First-principles data

According to r²SCAN, interstitial O in LuCu2InO4 (R-3m) has an E_bind (single O interstitial) of 0.86 eV, a volume occupied by a single inserted O atom of 1.1 Å^3, a M_tot(host cell + one O atom) − M_tot(host cell) of 2 Bohr magnetons and an unsigned volume change induced by one extra oxygen atom of 1.1 Å^3.

At the r²SCAN level, interstitial O in A15 Nb3Pt (Pm-3n) shows an E_bind (single O interstitial) of 2.67 eV, a volume occupied by a single inserted O atom of 9.9 Å^3 and a M_tot(host cell + one O atom) − M_tot(host cell) of 0.00 Bohr magnetons.

At the r²SCAN level, oxygen at an interstitial site (O_i) in Hf15NbNi16Sn16 (I-43m) shows an E_bind (single O interstitial) of 1.43 eV, a volume occupied by a single inserted O atom of 11.6 Å^3 and a M_tot(host cell + one O atom) − M_tot(host cell) of 0.00 Bohr magnetons.

According to r²SCAN, oxygen at an interstitial site (O_i) in PrNb6Sn6 (P6/mmm) (remark: 4f moments left out) has an E_bind (single O interstitial) of 2.01 eV, a volume occupied by a single inserted O atom of 7.0 Å^3 and a M_tot(host cell + one O atom) − M_tot(host cell) of 0.00 Bohr magnetons.